| Formula | Space group | Case | Method | Result |
|---|---|---|---|---|
| CuAl6 intermetallic | No. 12 | - | DFT (LDA) | density of states within about 0.4 eV of the Fermi energy 0.387 states/eV per atom |
| TaNbMo2As8 (tantalum niobium molybdenum arsenide) | No. 1 | - | PET-OMAD-S (machine-learned potential) | VRH shear modulus G 79.54 GPa; Hill-averaged Young's modulus 199.8 GPa; maximum zone-centre vibrational frequency of the computational cell 278.6 cm-1; E_mix (ref. NbMoAs4 and TaMoAs4, both Cm) -0.196 meV/atom; ν_H 0.256; longitudinal wave velocity of the polycrystalline aggregate 5.311 km/s |
| SiGe | P21 | - | Tersoff (force field) | volume 19.8 Å^3/atom |
| CoFe intermetallic | - | film, in (100) orientation,, approximately 8 Å thick, with Ru on the outermost Fe sites | DFT (LDA) | highest spin magnetic moment among all atomic sites 2.648 μB |